- amorphous InGaZnO4 of low density (5.24 g/cm³), metal with a share of the trapped electrons at interstitial H (charge -1; with two electrons trapped on metals): r²SCAN (remark: such values missed their lab check; a learned potential made the glass; some sites may ionize in a larger cell; most sites include a lasting rearrangement of the glass; most sites are probably less stable than at charge +1) absolute ⁶⁷Zn C_Q (mean of 4 sites where that metal is Zn) 23.6 MHz, smallest absolute ⁶⁷Zn NQCC (C_Q) of 4 sites with Zn in that position 11.6 MHz, max abs(C_Q) of ⁶⁷Zn over 4 sites where the atom is Zn 41.4 MHz, 1σ scatter of absolute ⁶⁷Zn C_Q values over 4 sites occupied by Zn 12.6 MHz
- amorphous InGaZnO_x (In/Ga/Zn molar ratio 5/1/6), metal with a share of the trapped electrons at interstitial H (charge -1; with two electrons trapped on metals): HSE06 on r²SCAN geometries (remark: such values missed their lab check; a learned potential made the glass; most sites may ionize in a larger cell; some sites aren't minima in HSE06; most sites include a lasting rearrangement of the glass; most sites are probably less stable than at charge +1) absolute ⁶⁷Zn C_Q (mean of 7 sites where that metal is Zn) 16.4 MHz, smallest absolute ⁶⁷Zn NQCC (C_Q) of 7 sites with Zn in that position 10.4 MHz, max abs(C_Q) of ⁶⁷Zn over 7 sites where the atom is Zn 24.2 MHz, 1σ scatter of absolute ⁶⁷Zn C_Q values over 7 sites occupied by Zn 5.0 MHz
- amorphous InGaZnO_x (In/Ga/Zn molar ratio 3/1/2), nearest metal to an H on metal at an O vacancy holding one H (charge +1): LAK on r²SCAN geometries (remark: such values missed their lab check; a learned potential made the glass; some sites include a lasting rearrangement of the glass) absolute ⁶⁷Zn C_Q (mean of 8 sites where that metal is Zn) 18.1 MHz, smallest absolute ⁶⁷Zn NQCC (C_Q) of 8 sites with Zn in that position 7.5 MHz, max abs(C_Q) of ⁶⁷Zn over 8 sites where the atom is Zn 34.9 MHz, 1σ scatter of absolute ⁶⁷Zn C_Q values over 8 sites occupied by Zn 8.2 MHz
- amorphous InGaZnO_x (In/Ga/Zn molar ratio 2/1/1), metal atom (of those within 4 Å) whose 1s level changes most at interstitial H (charge +1): r²SCAN (remark: such values missed their lab check; a learned potential made the glass; some sites aren't minima in HSE06; some sites include a lasting rearrangement of the glass) absolute ⁶⁷Zn C_Q (mean of 6 sites where that metal is Zn) 31.8 MHz, smallest absolute ⁶⁷Zn NQCC (C_Q) of 6 sites with Zn in that position 9.0 MHz, max abs(C_Q) of ⁶⁷Zn over 6 sites where the atom is Zn 51.3 MHz, 1σ scatter of absolute ⁶⁷Zn C_Q values over 6 sites occupied by Zn 18.7 MHz
- amorphous indium zinc oxide with an atomic In:Zn ratio of 1:5, nearest metal to an H on metal at an O vacancy holding one H (charge -1; with two electrons trapped on metals): r²SCAN (remark: such values missed their lab check; a learned potential made the glass; most sites may ionize in a larger cell; most sites are probably less stable than at charge +1) absolute ⁶⁷Zn C_Q (mean of 4 sites where that metal is Zn) 13.1 MHz, smallest absolute ⁶⁷Zn NQCC (C_Q) of 4 sites with Zn in that position 12.3 MHz, max abs(C_Q) of ⁶⁷Zn over 4 sites where the atom is Zn 14.1 MHz, 1σ scatter of absolute ⁶⁷Zn C_Q values over 4 sites occupied by Zn 0.8 MHz
- amorphous Ga-Zn oxide (Ga:Zn = 1:5), metal with a share of the trapped electrons at interstitial H (charge -1; with two electrons trapped on metals): HSE06 on r²SCAN geometries (remark: such values missed their lab check; a learned potential made the glass; some sites may ionize in a larger cell; most sites include a lasting rearrangement of the glass; most sites are probably less stable than at charge +1) absolute ⁶⁷Zn C_Q (mean of 12 sites where that metal is Zn) 28.1 MHz, smallest absolute ⁶⁷Zn NQCC (C_Q) of 12 sites with Zn in that position 17.4 MHz, max abs(C_Q) of ⁶⁷Zn over 12 sites where the atom is Zn 40.4 MHz, 1σ scatter of absolute ⁶⁷Zn C_Q values over 12 sites occupied by Zn 9.3 MHz, size of the quadrupole coupling C_Q of ⁶⁷Zn (mean over the 3 sites where it's bonded to 2 O) 40.2 MHz, size of the quadrupole coupling C_Q of ⁶⁷Zn (mean over the 9 sites where it's bonded to 3 O) 24.1 MHz
- amorphous gallium zinc oxide with an atomic Ga:Zn ratio of 1:1, metal with a share of the trapped electrons at an O vacancy holding one H (charge -1; with two electrons trapped on metals): LAK on r²SCAN geometries (remark: such values missed their lab check; a learned potential made the glass; most sites are probably less stable than at charge +1) absolute ⁶⁷Zn C_Q (mean of 4 sites where that metal is Zn) 30.8 MHz, smallest absolute ⁶⁷Zn NQCC (C_Q) of 4 sites with Zn in that position 21.0 MHz, max abs(C_Q) of ⁶⁷Zn over 4 sites where the atom is Zn 46.7 MHz, 1σ scatter of absolute ⁶⁷Zn C_Q values over 4 sites occupied by Zn 12.2 MHz, mean absolute ⁷¹Ga quadrupolar coupling constant C_Q over 8 sites where that atom is Ga 24.6 MHz, ⁷¹Ga QCC magnitude (C_Q), min. of 8 sites where the metal is Ga 16.6 MHz
- amorphous In-Ga-Zn oxide (In:Ga:Zn = 1:1:2), metal atom (of those within 4 Å) whose 1s level changes most at an O vacancy (charge +2): HSE06 on r²SCAN geometries (remark: such values missed their lab check; a learned potential made the glass; some sites include a lasting rearrangement of the glass) absolute ⁶⁷Zn C_Q (mean of 9 sites where that metal is Zn) 50.4 MHz, smallest absolute ⁶⁷Zn NQCC (C_Q) of 9 sites with Zn in that position 39.0 MHz, max abs(C_Q) of ⁶⁷Zn over 9 sites where the atom is Zn 58.4 MHz, 1σ scatter of absolute ⁶⁷Zn C_Q values over 9 sites occupied by Zn 5.9 MHz
- amorphous indium zinc oxide with an atomic In:Zn ratio of 1:1, metal atom (of those within 4 Å) whose 1s level changes most at interstitial H (charge +1): HSE06 on r²SCAN geometries (remark: such values missed their lab check; a learned potential made the glass; some sites aren't minima in HSE06; some sites include a lasting rearrangement of the glass) absolute ⁶⁷Zn C_Q (mean of 7 sites where that metal is Zn) 29.0 MHz, smallest absolute ⁶⁷Zn NQCC (C_Q) of 7 sites with Zn in that position 14.2 MHz, max abs(C_Q) of ⁶⁷Zn over 7 sites where the atom is Zn 52.9 MHz, 1σ scatter of absolute ⁶⁷Zn C_Q values over 7 sites occupied by Zn 13.1 MHz
- amorphous InGaZnO_x (In/Ga/Zn molar ratio 1/3/2), metal atom (of those within 4 Å) whose 1s level changes most at interstitial H (charge +1): LAK on r²SCAN geometries (remark: such values missed their lab check; a learned potential made the glass) absolute ⁶⁷Zn C_Q (mean of 10 sites where that metal is Zn) 32.7 MHz, smallest absolute ⁶⁷Zn NQCC (C_Q) of 10 sites with Zn in that position 18.6 MHz, max abs(C_Q) of ⁶⁷Zn over 10 sites where the atom is Zn 52.7 MHz, 1σ scatter of absolute ⁶⁷Zn C_Q values over 10 sites occupied by Zn 11.4 MHz, mean absolute ⁷¹Ga quadrupolar coupling constant C_Q over 8 sites where that atom is Ga 17.8 MHz, ⁷¹Ga QCC magnitude (C_Q), min. of 8 sites where the metal is Ga 5.7 MHz